TASK gives regular bond between two silicon atoms near the Si(001)/Si₄O₅N₂ interface (0.1 Å into the a-Si₄O₅N₂ from interface 2) (remark: one site in one model; shallow levels aren't counted; a lower state of another sort isn't counted) a stable charge across the gap of Si of 0.00 e. DFT-HSE06 gives an O vacancy near the interface of Si2N2O on Si(001) (4.0 Å into the amorphous Si2N2O from interface 1, at a site bonded to 2 Si) (remark: one site in one model; shallow levels aren't counted) a stable charge across the gap of Si of 0.00 e. HISS gives (Si2O)≡Si• + H near the interface of Hf₀.₅Zr₀.₅O₂/SiO₂ on Si(001) (0.6 Å beneath the top (001) surface of Si in contact with SiO₂, interface 1) (remark: one site in one model; shallow levels aren't counted; a lower structure may be missing) a stable charge across the gap of Si of 0.00 e. DFT-r2SCAN predicts that the F-decorated Si dangling-bond defect (two Si-Si back bonds, one Si-O back bond) close to the Si(001)-HfSiO₄ interface (0.7 Å beneath the top (001) surface of Si in contact with HfSiO₄, interface 1) (remark: one site in one model; shallow levels aren't counted; a lower structure may be missing) has a stable charge across the gap of Si of 0.00 e. HISS gives an O vacancy near the SiO₂/Si(001) interface (model 2) (1.4 Å into the a-SiO₂ from interface 1) (remark: one site in one model; shallow levels aren't counted) a stable charge across the gap of Si of 0.00 e. DFT-r2SCAN predicts that a Si dangling bond (backed by two Si and one O) with added Cl near the interface of Al2O3 on Si(001) (0.6 Å into the Si from interface 1, the upper (001) face of Si against Al2O3) (remark: one site in one model; shallow levels aren't counted; a lower structure may be missing) has a stable charge across the gap of Si of 0.00 e. DFT-HSE06 gives interstitial O near the interface of HfO2 on Si(001) (0.9 Å into the Si from interface 2, the lower (001) face of Si against HfO2, bonded to 2 Si at charge 0, bonded to 2 Si at charge -2) (remark: one site in one model; shallow levels aren't counted) a stable charge across the gap of Si of 0.00 e. HISS predicts that a Si vacancy near the Si₃N₄/Si(111) interface (1.7 Å deep on the Si side of interface 1, 4 Si bonds at the site) (remark: one site in one model; shallow levels aren't counted; the defect moves or rebonds away from this site) has a stable charge across the gap of Si of 0.00 e.